monoclinic Pb<sub>2</sub>Lu<sub>11</sub>Y<sub>11</sub>O<sub>36</sub> (space group Pm, monoclinic) by HSE06 hybrid DFT → calculated fundamental gap including spin–orbit effects 2.03 eV
BeCrV5B7As2O32 (space group P2) by HSE06 hybrid DFT → calculated fundamental gap including spin–orbit effects 3.44 eV
monoclinic Ag<sub>3</sub>Al<sub>2</sub>Si<sub>3</sub>BO<sub>12</sub> (space group C2, monoclinic) by HSE06 hybrid DFT → calculated fundamental gap including spin–orbit effects 4.10 eV, density 4.11 g/cm3, ΔE vs. competing phases 26 meV atom⁻¹
PbLu5Y6O18 (space group Pm) by HSE06 hybrid DFT → calculated fundamental gap including spin–orbit effects 1.74 eV